Computed values

Formula	System	Theory	Remark	C_Q(¹⁷O) [MHz]
a-InGaZnO₄ cooled at a rate of 270 × 10¹² K/s	O atom (bonded to 1 Ga and 2 Zn; 3.32 Å from the defect) at an O vacancy holding one H (charge +1; as H on metal; the missing O was bonded to 2 In and 2 Zn; nearest metals In at 1.9 Å, In at 2.4 Å, Zn at 2.8 Å, Zn at 2.8 Å and Zn at 3.0 Å)	LAK on r2SCAN geometries	such values missed their lab check; a learned potential made the glass	3.67